Q: What does PBEsol ΔSCF on r2SCAN+rVV10 geometries give for a surface O atom (bonded to Si, and to Si of the adsorbate; 0.1 Å above the adsorbate-free surface's top heavy atom) beside the adsorbed product of the step O-SiH2(NEt2)* → O-SiH2(NHEt)* + CH2=CH2 (earlier: SiH2(NEt2)2 binds at O-H and loses NEt2 as HNEt2) on α-cristobalite SiO2(101) with 4.9 single silanols per nm² (coverage 0.61 per nm²) (remark: its lab check passed, but had no case like this; the product may have lower forms)?
A: The O 1s core-level binding energy (CLBE, from the surface's pre-adsorption vacuum level, aligned to one measured peak) is 538.00 eV and the O 1s core-level shift with respect to the substrate line is 0.06 eV.

Task: estimate the HSE06 ΔSCF on r2SCAN+rVV10 geometries result for a surface O atom (bonded to Hf, and to Hf of the adsorbate; accepting an H bond from O; level with the adsorbate-free surface's top heavy atom) beside the adsorbed product of the step O-H* + HfCp(NMe2)3 → O-Hf(C5H5)(NMe2)2* + HNMe2 on (-111)-oriented monoclinic HfO2 after surface hydroxylation (2.3 × 10¹⁴ terminal and 2.3 × 10¹⁴ bridging OH groups/cm²) (adsorbed at a surface density of 0.76 × 10¹⁴ per cm²) (remark: its lab check passed, but had no case like this; the product may have lower forms).
Answer: O 1s core-level binding energy (CLBE, from the surface's pre-adsorption vacuum level, aligned to one measured peak) 534.72 eV and O 1s core-level shift with respect to the substrate line -0.48 eV